First-principles data

Task: estimate the PBE result for ZrFe₆Si₆ (Cmmm) (+2.25% [1-100] uniaxial strain, lateral dimensions fixed) (remark: doubtful).
Answer: total magnetic moment per atom 0.00 μB/atom

Q: What does LDA give for GeSi₃C₃Sn (P3m1) (at a pressure of 9 GPa)?
A: The volume is 13.0 A^3/atom.

Task: estimate the SevenNet-0 (machine-learned potential) result for HfZrTi₂O₈ (I-4m2).
Answer: heat of formation -3.19 eV/atom

Task: estimate the LDA result for HfZrCN (R3m).
Answer: electronic DOS in a window of about ±0.2 eV centered on the Fermi energy 0.241 states/eV per atom and Fermi-surface average of v_F 8.532 10⁵ m/s